the reaction Ru(tmm)(CO)* → Ru(tmm)* + CO* on Al/Ru-terminated RuAl(110) (tmm: trimethylenemethane) was studied in harmonic transition-state theory on optB88-vdW//rev-vdW-DF2 (remark: the same calculation in rev-vdW-DF2 missed its lab check on barriers), where its log10 k_fwd (s⁻¹) at 200 °C equals 9.9, its log10 k_fwd (s⁻¹) at 300 °C equals 10.3, its log10 k_fwd (s⁻¹) at 400 °C equals 10.7 and its common logarithm of the rate constant of the back reaction in s⁻¹ per site, at 300 °C and unit coverages equals 8.2. Within rev-vdW-DF2//r2SCAN+rVV10, the reaction WCl5 → WCl4* + Cl* (dissociative adsorption) on bare α-Al2O3(0001) (1.37 nm² cell) (remark: not checked against measurements; includes a rearrangement of the surface) is found to have an energy of adsorption of the unreacted species (exothermic taken as negative) of -2.97 eV. Within r2SCAN on r2SCAN+rVV10 geometries, a freestanding anatase (I41/amd) TiO₂ (101) slab with 6 cation layers (2×1 cell, bare, 2 Gd on Ti sites and 1 O vacancy per 39 Å² cell, dopants in the outermost cation layer) (remark: not checked against measurements) is found to have a solution energy (taking up bixbyite Gd2O3 and giving off rutile TiO2) of 0.617 eV per Gd and an E_vac offset change vs. undoped film (dopant-side face − far face) of -1.34 eV. Within r2SCAN+rVV10, the reaction N2H4 → NHNH2* + H* (dissociative adsorption) on bare amorphous InGaZnO4 (1.16 nm² cell) (remark: one patch of a glass that a learned potential made) is found to have a product bond length r(H–O) for the newly formed bond of 0.97 Å and a product bond length r(N–In) for the newly formed bond of 2.16 Å. Within HSE06-D3(BJ)//r2SCAN+rVV10, the reaction O-Zr(C5H5)(NMe2)2* + O3 → O-Zr(C5H5)(NMe2)(NMeCH2-OOOH)* (oxidant's insertion; following O-H* + ZrCp(NMe2)3 → O-Zr(C5H5)(NMe2)2* + HNMe2; the grafted Zr is bonded to two O of the surface) on m-ZrO₂(1̄11) surface hydroxylated with 4.5 bridge-bonded OH per nm² (lateral cell area of 1.33 nm²) (remark: not checked against measurements; an electron probably moves on adsorption; the surface has already gained unpaired spins) is found to have a precursor-state adsorption energy before reaction (negative = bound) of -1.02 eV. Within HSE06 hybrid DFT, the V_O-Y_Ge complex in hexagonal GeO₂ (charge 0, spin 1/2, about C1 symmetry, nucleus: O with 2 Ge at 1.75 to 1.77 Å, 1.77 Å from the atom with the most spin) (remark: this charge is never the stable one) is found to have a p-projected spin magnetization within the atom's PAW sphere of 0.073 electrons. A Si dangling bond (backed by three Si, a centre of the Pb family) near the interface of HfO2/SiO2 on Si(110) (0.6 Å into the Si from interface 4, the lower (110) face of Si against SiO2) was studied in r2SCAN meta-GGA (remark: one site in one model; the same calculation in HSE06 failed its lab check), where its (0/-1) charge transition level above the Si VBM equals 0.65 eV. A Ga atom (with a share of the trapped electrons; neighbours O at 1.86, 1.93 and 2.14 Å; nearest metal Zn at 2.33 Å; 1.82 Å from the defect) at an O vacancy holding one H (charge -1; as H on metal; the missing O was bonded to 1 In, 1 Ga and 2 Zn; nearest metals Ga at 1.8 Å, Zn at 1.8 Å, In at 2.4 Å, Zn at 2.4 Å and Ga at 2.6 Å) in amorphous 3:2:1 indium-gallium-zinc oxide was studied in HSE06 on r2SCAN geometries (remark: such values missed their lab check; a learned potential made the glass; it may ionize in a larger cell; metals trap two of the electrons, and in HSE06 such forms are almost never as stable as charge +1; the sign means little, as η is near 1), where its ⁷¹Ga NMR quadrupolar coupling parameter C_Q equals 36.2 MHz and its EFG asymmetry parameter η equals 0.89. Within harmonic transition-state theory on r2SCAN+rVV10//rev-vdW-DF2, the reaction CCC* → C2* + C* on Ru(10-15) precovered with 14.8 O per nm² (1.35 nm² cell) (remark: the same calculation in rev-vdW-DF2 missed its lab check on clean surfaces' barriers; the surface itself rearranges; the layer rearranges into a higher form than its reference, and a lower one may exist; the search may have missed a lower arrangement of the layer; only an estimate, as no saddle converged) is found to have a log10 k_fwd (s⁻¹) at 200 °C of 7.7, a log10 k_fwd (s⁻¹) at 300 °C of 8.7, a log10 k_fwd (s⁻¹) at 400 °C of 9.4 and a common logarithm of the rate constant of the back reaction in s⁻¹ per site, at 300 °C and unit coverages of 2.2. The ligand transfer F* + AlCl(CH3)2 → CH3* + AlFCl(CH3), which hands CH3 to a top Hf atom (originally bonded to 6 F; already with 2 CH3 in place of as many F) on HfF4(100) (1.52 nm² cell) was studied in transition-state theory on ωB97M-V//r2SCAN+rVV10 (remark: r2SCAN+rVV10 missed its lab check on barriers; a lower path may exist; the barrier may be largely the molecule's release from another site; the products lie above the transition state), where its base-10 logarithm of the forward rate per unoccupied site in s⁻¹, from the gas at 1 Torr, 350 °C equals -6.6, its log10 of the rate constant (s⁻¹) from the adsorbed state at 150 °C equals -13.6, its log10 of the rate constant (s⁻¹) from the adsorbed state at 250 °C equals -8.8 and its log10 of the rate constant (s⁻¹) from the adsorbed state at 350 °C equals -5.5. V_O + H near the interface of m-HfO₂(001) on amorphous SiO₂ (1.5 Å from interface 1, on the monoclinic HfO₂ side) was studied in HSE06 hybrid DFT (remark: one site in one model; the defect moves or rebonds away from this site; the passivant doesn't stay bonded at the defect; its depth differs with its charge; not checked against measurements), where its E_b(H) at constant q = +2 (vs. free H atom, E_b > 0 means bound) equals 1.12 eV, its binding energy (positive if bound) relative to a free H atom (Fermi level at the VBM of monoclinic HfO2) equals 5.05 eV and its binding energy (positive if bound) relative to a free H atom (Fermi level at mid-gap of monoclinic HfO2) equals 2.20 eV. Within r2SCAN+rVV10, a free-standing (111) film of 5 cation layers cut from non-polar orthorhombic (Pbcn) Hf0.5Zr0.5O2 (indexed on a 4.9 × 5.7 × 5.2 Å cell, Hf and Zr in alternate planes, at -1.5% biaxial strain, bare) (remark: not checked against measurements; it may have no barrier to the lower form; only metastable) is found to have an average Bader charge on the cations of cation plane 1, counting from the surface with positive polarization charge of 2.63 e, an average Bader charge on the cations of cation plane 2, counting from the surface with positive polarization charge of 2.67 e, an average Bader charge on the cations of cation plane 3, counting from the surface with positive polarization charge of 2.67 e, an average Bader charge on the cations of cation plane 4, counting from the surface with positive polarization charge of 2.67 e and an average Bader charge on the cations of cation plane 5, counting from the surface with positive polarization charge of 2.61 e.